First-principles data

bare, unpassivated (001) surface of the monoclinic polymorph of HfO$_2$, C atom (bonded to 3 H and Si, and to Hf of the surface) of intact adsorbed SiMe3(NHSiMe3), 0.95 nm⁻² coverage / PBEsol ΔSCF on r²SCAN+rVV10 geometries (remark: not checked against measurements; the surface is metastable, as it has a lower form; at best metastable, as a reacted form is lower; a bond of the surface opens) / core-level C 1s binding-energy shift (relative to C bonded to 3 H and Si in gaseous SiMe3(NHSiMe3)) 0.87 eV
slab of Si(111) in which every first-layer atom is bonded to one OH, etch step (*Si)3Si(OH) + HF(g) + HF(g) → (*Si)2SiF(OH) + *SiH + HF(g) (HF breaking the Si-Si back bond, with a second HF as the proton's relay), periodic slab with a lateral area of 1.15 nm² / HSE06-D3(BJ)//r²SCAN+rVV10 with a ωB97M-V cluster correction (remark: r2SCAN+rVV10 missed its lab check on barriers) / activation barrier (from the adsorbed state) 2.32 eV / transition-state energy (relative to the separated reactants) 0.83 eV / reverse barrier (from the adsorbed products) 1.88 eV